{"compound": "Cu3ZnAl2", "space_group": "Imma", "system": "neutral Cu vacancy (14-fold site), 24-atom cell, from the pure elements", "method": "SevenNet-l3i5 (machine-learned potential)", "remark": "doubtful: it relaxed to a cell whose proportions differ from the given one's by over 8%", "energy of formation [eV]": 0.19}
{"compound": "Cd2OS", "space_group": "P3m1", "system": "V_Cd[0] (next to 1 O), 36-atom cell, from the pure elements", "method": "r2SCAN+D4", "energy of formation [eV]": 3.73}
{"compound": "Ti2W", "space_group": "P-3m1", "system": "Ti_W[0], 27-atom cell, Ti-rich", "method": "OFR2", "remark": "doubtful: it includes the strain energy of another functional's geometry", "energy of formation [eV]": 0.28}
{"compound": "Ga2Sn2Bi", "space_group": "I4/mmm", "system": "V_Ga[0], 25-atom cell, from the pure elements", "method": "PBEsol", "energy of formation [eV]": 0.41}
{"compound": "Ti4CuSe8", "space_group": "I-4m2", "system": "C_i[0], 26-atom cell, from the pure elements", "method": "r2SCAN", "energy of formation [eV]": 2.52}
{"compound": "ordered GaP0.5Sb0.5", "space_group": "P1", "system": "Ga_i[0], 24-atom cell, from the pure elements", "method": "r2SCAN", "remark": "doubtful", "energy of formation [eV]": 2.54}
{"compound": "Sr3Bi2Se6", "space_group": "R-3m", "system": "Sr_Bi[0], 33-atom cell, from the pure elements", "method": "r2SCAN+D4", "remark": "doubtful: it includes the strain energy of another functional's geometry", "energy of formation [eV]": -2.85}
{"compound": "ordered Sn0.5Ge1.5SiN4", "space_group": "C2/m", "system": "Si_Ge[0] (6-fold site), 28-atom cell, from the pure elements", "method": "HSE06", "remark": "doubtful: it includes the strain energy of another functional's geometry", "energy of formation [eV]": -2.37}
{"compound": "Ti3ZnC2 MAX phase", "system": "V_Zn[0], 48-atom cell, from the pure elements", "method": "r2SCAN+D3(BJ)-ATM", "energy of formation [eV]": 1.95}
{"compound": "CaScCu2Ga2", "space_group": "P-3m1", "system": "V_Cu[0], 36-atom cell, from the pure elements", "method": "r2SCAN+SOC", "remark": "doubtful: it includes the strain energy of another functional's geometry", "energy of formation [eV]": 1.37}
{"compound": "ordered In0.25Ga0.75P0.375As0.625", "space_group": "P1", "system": "As_Ga[0] (site 4 of 6), 32-atom cell, from the pure elements", "method": "r2SCAN", "energy of formation [eV]": 2.46}
{"compound": "LaAg4Zn8", "space_group": "C2/m", "system": "neutral Ag vacancy (site 1 of 2), 26-atom cell, from the pure elements", "method": "PET-OMat-S (machine-learned potential)", "energy of formation [eV]": 0.58}
{"compound": "BaRuSbO6", "space_group": "P312", "system": "neutral H interstitial, 27-atom cell, from the pure elements", "method": "MS-B86bl", "remark": "doubtful: it includes the strain energy of another functional's geometry", "energy of formation [eV]": -0.37}
{"compound": "ZrTaCo4", "space_group": "F-43m", "system": "neutral Zr vacancy, 24-atom cell, from the pure elements", "method": "HSE06", "remark": "doubtful: it includes the strain energy of another functional's geometry", "energy of formation [eV]": 1.43}
{"compound": "Cd3Zn3S4Te2", "space_group": "P3m1", "system": "neutral S vacancy (site 2 of 4), 36-atom cell, from the pure elements", "method": "r2SCAN", "energy of formation [eV]": 3.38}
{"compound": "Sn2Ge5C", "space_group": "Pm", "system": "V_Sn[0] (next to 2 C), 32-atom cell, from the pure elements", "method": "HSE06", "remark": "doubtful: it includes the strain energy of another functional's geometry", "energy of formation [eV]": 1.98}
{"compound": "La2Pd5Si2", "space_group": "P4/mmm", "system": "neutral Pd-on-La antisite (12-fold site), 36-atom cell, from the pure elements", "method": "PET-OMAD-S (machine-learned potential)", "energy of formation [eV]": 2.07}
{"compound": "Ti2TaRu6Al3", "space_group": "P-3m1", "system": "Ti_Al[0] (site 1 of 2), 36-atom cell, from the pure elements", "method": "r2SCAN", "energy of formation [eV]": -0.19}
{"compound": "ZrRuSi", "space_group": "Cc", "system": "V_Si[0] (next to 3 Ru and 6 Zr), 36-atom cell, from the pure elements", "method": "HSE06", "remark": "doubtful: it includes the strain energy of another functional's geometry", "energy of formation [eV]": 4.28}
{"compound": "Fe2Co5Ni", "space_group": "I4/mmm", "system": "V_Ni[0], 32-atom cell, from the pure elements", "method": "TM", "remark": "doubtful: it includes the strain energy of another functional's geometry", "energy of formation [eV]": 2.38}
{"compound": "AlB7P6As2", "space_group": "P3m1", "system": "neutral P vacancy (site 3 of 6), 48-atom cell, from the pure elements", "method": "r2SCAN", "energy of formation [eV]": 5.64}
{"compound": "YSc4AlN6", "space_group": "Pm", "system": "neutral Sc vacancy (site 2 of 4), 24-atom cell, from the pure elements", "method": "MACE-MPA-0+D3(BJ) (machine-learned potential)", "energy of formation [eV]": 8.96}
{"compound": "CsLaIn2Br6", "space_group": "R3", "system": "Li_i[0], 40-atom cell, from the pure elements", "method": "PET-OMat-S (machine-learned potential)", "energy of formation [eV]": -0.70}
{"compound": "Ga4Al2PAs5", "space_group": "P1", "system": "V_Al[0] (site 1 of 2), 24-atom cell, from the pure elements", "method": "LDA", "remark": "doubtful: it includes the strain energy of another functional's geometry", "energy of formation [eV]": 3.91}